BiPtSb (P213, No. 198) / r²SCAN+rVV10 / formation energy from the elements: -0.39 eV per atom
K2N2O5 (P-1, No. 2) / HSE06 / calculated minimum direct band gap: 4.49 eV
Sc4Hf4Hg3PbB12 (P3m1) / r2SCAN / atomic volume: 13.2 Å³/atom
PtTe (P-3m1, No. 164) / r²SCAN+D4 / formation energy from the elements: -0.19 eV per atom